Computed values

r²SCAN predicts that Li$_8$GeO$_6$ in P6$_3$cm, No. 185 (remark: without LO-TO splitting) has a highest zone-center phonon of 783 cm⁻¹. GGA-PBEsol gives Ra3Al2N4 in Pnna (remark: without LO-TO splitting) a highest zone-center phonon of 661 cm⁻¹. HSE predicts that H$_2$O$_2$ in P4$_1$2$_1$2, No. 92 (remark: without LO-TO splitting) has a highest zone-center phonon of 3477 cm⁻¹. r²SCAN gives Li$_2$TaSbO$_6$ in R3, No. 146 (remark: without LO-TO splitting) a highest zone-center phonon of 864 cm⁻¹. r²SCAN gives Ca2Ga2O5 in Ima2 (remark: without LO-TO splitting) a highest zone-center phonon of 755 cm⁻¹. r²SCAN gives Sr$_2$AlHO$_3$ in I4mm, No. 107 (remark: without LO-TO splitting) a highest zone-center phonon of 949 cm⁻¹. r²SCAN predicts that Sr$_7$W$_4$O$_{19}$ in C2, No. 5 (remark: without LO-TO splitting) has a highest zone-center phonon of 884 cm⁻¹. r²SCAN predicts that Pr$_4$Sc$_5$Rh$_7$O$_{24}$ in P2$_1$/c, No. 14 (remark: without LO-TO splitting) has a highest zone-center phonon of 749 cm⁻¹. r²SCAN predicts that RbYMo$_2$O$_8$ in Pbcn, No. 60 (remark: without LO-TO splitting) has a highest zone-center phonon of 968 cm⁻¹. r²SCAN gives Lu$_4$B$_6$O$_{15}$ in R3, No. 146 (remark: without LO-TO splitting) a highest zone-center phonon of 1342 cm⁻¹. r²SCAN+rVV10 gives KCu$_2$TaS$_4$ in P2, No. 3 (remark: without LO-TO splitting) a highest zone-center phonon of 432 cm⁻¹. r²SCAN+rVV10 gives LiPbCl$_3$ in R3c, No. 161 (remark: without LO-TO splitting) a highest zone-center phonon of 289 cm⁻¹.